First-principles data

Q: What does ωB97X-D3(BJ) give for gaseous SiH(OMe)3 (name: trimethoxysilane)?
A: The distance from the silicon centre to a ligand hydrogen atom is 1.479 Å, the smallest silicon–oxygen internuclear separation (central atom to ligand) is 1.629 Å, the maximum centre-to-ligand Si–O distance is 1.641 Å, the smallest ∠(H–Si–O) is 106 deg, the maximum bond angle θ(H-Si-O) is 113 deg and the minimum bond angle θ(O–Si–O) is 106 deg.

Task: estimate the r2SCAN+rVV10 result for the etch step (*Si)(*SiH)2SiH + H2O(g) → (*SiH)2SiH(OH) + *SiH (H2O breaking the Si-Si back bond) on (110) surface of silicon with every outermost atom terminated by a single hydrogen atom (A_cell = 1.25 nm²) (remark: so low a frequency is only rough).
Answer: lower bound on the imaginary frequency of the transition state 174 cm-1